| Compound | Symmetry | System | Method | Remark | Result |
|---|---|---|---|---|---|
| NaGdTi2O6 | Pmn21, orthorhombic | - | DFT-r2SCAN | the magnetic order is undecided | magnetic moment 0.70 Bohr magnetons per atom |
| NbICl3 | Immm | - | DFT-HSE06 | - | calculated smallest direct gap 2.03 eV |
| CsNbWO6 | Ima2, orthorhombic | - | DFT-r2SCAN | - | formation energy from the elements -2.65 eV atom⁻¹ |
| orthorhombic silicon monophosphide | Cmc21, orthorhombic | - | HSE06 with spin-orbit coupling where it matters, averaged at 300 K, over all directions | - | average effective mass of holes with the HSE06 hybrid functional 1.17 m₀ |
| Mg2HgTe3 | Cc, monoclinic | - | a model fitted to full electron-phonon transport (PBEsol, on bands fitted to HSE06's, with spin-orbit coupling) | - | optimal orientation-averaged n-type S²σ from a model fitted to full e-ph matrix elements 5.5 μW/(cm K²) |
| ordered In0.5Ga0.5N | Pmc21, orthorhombic | - | DFT-HSE06 | - | BTE-calculated a-axis lattice thermal conductivity κL at room temperature at the HSE06 level 92.77 W/(m K); lattice thermal conductivity along the b axis at room temperature from the Boltzmann transport equation with HSE06 67.85 W/(m K); κL,c (300 K, BTE, HSE06) 75.30 W/(m K); MFP below which phonons contribute 50% of κ_lat at room temperature (HSE06, BTE) 313.0 nm; directionally averaged lattice thermal conductivity κL of the isotopically pure crystal at room temperature from the HSE06 phonon BTE 83.12 W/(m K); four-phonon scattering fraction for heat-carrying phonons at room temperature (BTE, HSE06) 4.5 % |
| ordered CdSe0.25S0.75 | R3m, rhombohedral | - | DFT-HSE06 | - | lattice thermal conductivity along the most conductive direction at room temperature from the Boltzmann transport equation with HSE06 10.19 W/(m K) |
| Hg3BeTe4 | I-42m | temperature: 600, bands: hse06, carriers: holes, doping: 19 | strained cells' levels (r2SCAN, without spin-orbit coupling) | - | hole deformation potential 2.7 eV |